formula, symmetry, system, theory, remark, result
SnAl2O4, Ama2, "neutral O vacancy (site 1 of 3), 42-atom cell, from the pure elements", GAM, doubtful: it includes the strain energy of another functional's geometry, formation energy 5.5 eV
monoclinic Zr2Pt4S6AsSe5, Cm, close dopant pair, HSE06+D3(BJ), doubtful: it includes the strain energy of another functional's geometry, interaction energy of the pair (negative for attraction) -0.087 eV
orthorhombic CdSn7O8, Amm2, "neutral vacancy on the Sn sublattice (site 5 of 5), 32-atom simulation cell, with respect to the elemental phases", rVV10, -, formation energy 3.9 eV
ScAgZrSe4, Imma, "Te substituting for Se (next to 1 Ag, 2 Sc and 1 Zr), 1 in 32", r²SCAN, -, substitution energy 0.9 eV
trigonal Ba3BiAsS8, P3m1, -, r²SCAN, doubtful: the cell and its end members may not have kept one structure, energy of mixing from Ba3As2S8 and Ba3Bi2S8 in the P-3m1 structure 10.67 meV/atom
trigonal Cu2Al3, P-3m1, "(11-20) slab, 8.2 Å thin film", HISS, -, work function 4.6 eV
Na2LaYSe4, P2/m, "neutral Na vacancy (site 2 of 2), 32-atom cell, from the pure elements", N12, doubtful: it includes the strain energy of another functional's geometry, formation energy 3.1 eV
ZrV4W, F-43m, "neutral V vacancy, 24-atom cell, from the pure elements", optB86b-vdW, doubtful: it includes the strain energy of another functional's geometry, formation energy 2.6 eV
triclinic Co3AlSi5, P-1, "neutral Al-on-Si antisite (site 2 of 3), simulation box of 36 atoms", GGA-PBEsol, -, density of states within about 0.4 eV of the Fermi level 0.491 states/eV per atom
tetragonal Ni2CuIn, I-4m2, "(100) slab, 3.7 Å thin film", HSE, -, work function 4.4 eV
Pb2SSe, P4/nmm, "(001) surface, 12.3 Å film", HSE, -, mean distance to the nearest neighbour 2.780 Å; distance between the film's outermost nuclei 8.929 Å; shortest distance between two atoms 2.720 Å
CdHg2Te3, F222, -, GGA-PBEsol, -, lattice constant a 3.152 Å; lattice constant b 8.189 Å; lattice constant c 24.76 Å
orthorhombic Ti3MoCo2Si3, Amm2, "(010) slab, 10.7 Å thin film", GGA-PBEsol, -, surface energy 2.9 J/m2
tetragonal FeGa4Al, I4/mcm, "In-for-Al substitution, sublattice concentration 1/4", AM05, doubtful, spin polarisation near the Fermi level -1.13 %; net spin moment of the cell 0.116 μB; largest spin moment on one atom 0.040 μB
rhombohedral Ti2VMoC4, R3m, -, r²SCAN+SOC, -, density of states within about 0.2 eV of the Fermi level 0.439 states/eV per atom
chalcopyrite CuInSe2, I-42d, "Rh substituting for In, 1 in 8", HSE, -, computed gap between filled and empty levels 0.000 eV